Task: estimate the r2SCAN result for the CaNi2Al8(110) surface [#55] (Al-terminated, with Al beneath).
Answer: workfunction 3.69 eV